Computed values

PBEsol predicts that Cu_Co (next to 4 Fe and 8 Ni) in Co4 Fe2 Mn1 Ni5 (Pmmm) (doped with 25% copper) has a density of states N(E) averaged over approximately E_F ± 0.4 eV of 1.011 states/eV per atom, a spin polarization near the Fermi level of -20.87 %, a total spin magnetic moment of the cell of 14.92 μ_B and a highest spin magnetic moment among all atomic sites of 2.726 μ_B.

PBE gives Ge1 Pt4 Si1 (C2/m) a density of states N(E) averaged over approximately E_F ± 0.4 eV of 0.261 states/eV per atom.

PBEsol gives Hf_Nb (site 2 of 2) in C1 N2 Nb2 Ta1 (Imm2) (with 10% hafnium and +1.5% equibiaxial strain parallel to (001) in the ordered crystal's frame) a density of states N(E) averaged over approximately E_F ± 0.4 eV of 0.369 states/eV per atom.

PBE+D3(BJ) predicts that WTaS3Se (P3m1) has a density of states N(E) averaged over approximately E_F ± 0.4 eV of 0.357 states/eV per atom.

PBE predicts that Cd substituting for In in Au3AgIn (P3m1) (1 in 6) has a density of states N(E) averaged over approximately E_F ± 0.4 eV of 0.373 states/eV per atom.

PBEsol predicts that a neutral C interstitial in Zr3CN (R-3) (30-atom cell) has a density of states N(E) averaged over approximately E_F ± 0.4 eV of 0.509 states/eV per atom.

r²SCAN predicts that YScV2Si4S4 (I4mm) has a density of states N(E) averaged over approximately E_F ± 0.4 eV of 0.402 states/eV per atom.

LDA predicts that In_Zn in Ni1 Se2 Zn1 (R-3m) (biaxially strained by -1.6% in the (0001) plane ({111} in cubic notation), substituted fraction 1/7) has a density of states N(E) averaged over approximately E_F ± 0.4 eV of 0.591 states/eV per atom.

PBE gives Al1 Au1 O12 Sb4 (P2/m) a density of states N(E) averaged over approximately E_F ± 0.4 eV of 0.100 states/eV per atom.

PW91 predicts that Ag3 Ti1 (Pm-3m) has a density of states N(E) averaged over approximately E_F ± 0.4 eV of 1.137 states/eV per atom, a spin polarization near the Fermi level of 45.85 % and a highest spin magnetic moment among all atomic sites of 1.436 μ_B.

PBE predicts that H_i× in Co1 Ni1 Si6 Ti1 (P3m1) (36 atoms per supercell) has a density of states N(E) averaged over approximately E_F ± 0.4 eV of 0.300 states/eV per atom.

WC predicts that Pb_Ta in AlB2-type TaB2 (sublattice concentration 1/8) has a density of states N(E) averaged over approximately E_F ± 0.4 eV of 0.370 states/eV per atom.